1. monoclinic Sr2CuIn3 (space group Cm): r2SCAN, with independent particles film's extinction coefficient k at 248 nm 1.91, film's refractive index n at 248 nm 1.09
2. tetragonal TiGeSb (space group P4/nmm): the RPA on formation and cohesion (on r2SCAN's orbitals) (remark: from hcp Ti) formation energy by the RPA -0.46 eV per atom